First-principles data

Q: What does r²SCAN give for SnPt4Sb3 in Pmm2?
A: The CIE 1976 a* coordinate is -3.

Q: What does r²SCAN give for C14 Cr2Ta?
A: The CIE 1976 a* coordinate is -1.